Calculated properties

We ran SevenNet-l3i5 (machine-learned potential) on rhombohedral MgZnO2 in R-3m and found that its energy relative to the C2/m ordering is 2.275 meV per atom.
We ran SevenNet-0 (machine-learned potential) on tetragonal ScInN2 in P4/mmm and found that its energy relative to the C2/m ordering is 2.905 meV per atom.
When Pb2SeTe in Cm is calculated with GFN1-xTB (tight binding), the energy relative to the C2/m ordering is -1.263 meV per atom.
We ran DFT (LDA) on monoclinic Hf2CN in C2/m (R-3m atomic arrangement) (remark: doubtful: it includes the strain energy of another functional's geometry) and found that its energy relative to the C2/m ordering is -6.608 meV per atom.